Simulation summary

formula & space group & case & functional & result \\
\hline
AgCuZnGeS4 & I-4 & (110) surface, slab: large & the study of adsorption in HSE06 (starting from r2SCAN's structures) & energy of adsorption of CO from the Heyd–Scuseria–Ernzerhof (HSE06) functional -0.64 eV \\
Ti2RuBe & P4/mmm & - & DFT (r2SCAN) & cell volume per atom 14 Å³/atom \\
Cu$_2$CdGeO$_4$ & No. 15 & (001)-oriented surface & DFT (r2SCAN) & ionization energy 4.9 eV \\
perovskite lanthanum scandium oxide & - & - & hybrid DFT (HSE06) & magnetic moment 0.0 μB per atom \\
Sn$_3$GeMo$_4$O$_{16}$ & No. 6 & - & DFT (r2SCAN) & calculated density 4.21 g/cm³; energy relative to competing phases 126 meV atom⁻¹; cohesive energy 5.26 eV atom⁻¹ \\
RuOs & No. 187 & (0001)-oriented surface & RPBE & ΔE$_{ads}$(CO) at the RPBE level -1.70 eV \\
Sc$_2$Ru$_3$RhAl$_4$ & No. 156 & - & DFT (r2SCAN) & calculated density 6.02 g/cm³; energy relative to competing phases 290 meV atom⁻¹; cohesive energy 5.20 eV atom⁻¹; density of states at the Fermi level 0.44 per eV per atom \\
Sr2PdHO2 & Immm & (110) surface & r2SCAN+rVV10 & ionization energy 2.7 eV \\